First-principles data

HSE06 gives Al on Zr's site next to La on Zr's site in monoclinic ZrO2 (P21/c) (in its lowest form at each charge) (remark: not checked against measurements) a lowest principal value of the elastic dipole (positive if it expands the crystal) (charge -2, Fermi level at the valence band top) of -0.1 eV, a middle principal value of the elastic dipole (positive if it expands the crystal) (charge -2, Fermi level at the valence band top) of 7.1 eV and a highest principal value of the elastic dipole (positive if it expands the crystal) (charge -2, Fermi level at the valence band top) of 22.7 eV.

r2SCAN predicts that a P dopant on a Si site next to a Be dopant on a Si site (P(Si)–Be(Si)) in 4H-silicon carbide (lowest-energy configuration for each charge state) (remark: not checked against measurements) has a lowest principal value of the elastic dipole (positive if it expands the crystal) (charge -1, Fermi level at the valence band top) of -7.0 eV, a middle principal value of the elastic dipole (positive if it expands the crystal) (charge -1, Fermi level at the valence band top) of -6.3 eV and a highest principal value of the elastic dipole (positive if it expands the crystal) (charge -1, Fermi level at the valence band top) of -2.0 eV.